HSE06 run on 4H-SiC in P63mc, B on Si's site next to Cl on C's site, 4H polytype, charge -1, spin 1/2, on the hexagonal site of C and the quasi-cubic site of Si, about C1 symmetry, nucleus: Si with 3 C at 1.83 to 1.84 Å and 1 Cl at 2.44 Å, with the most spin (remark: the isotropic part lacks core polarization) finished: eigenvalue of A(²⁹Si) closest to zero = -65.7 MHz, intermediate-magnitude principal value of the ²⁹Si hyperfine tensor = -65.8 MHz, ²⁹Si principal hyperfine coupling constant of largest magnitude = -191 MHz
HSE06 run on HfSiO₄ in I4₁/amd, no. 141, N–B complex (N_O–B_Si), charge +3, spin 1/2, about C1 symmetry, nucleus: Si with 4 O at 1.62 to 1.64 Å, 3.06 Å from the atom with the most spin (remark: the isotropic part lacks core polarization) finished: eigenvalue of A(²⁹Si) closest to zero = 0.50 MHz, intermediate-magnitude principal value of the ²⁹Si hyperfine tensor = 0.55 MHz, ²⁹Si principal hyperfine coupling constant of largest magnitude = -0.89 MHz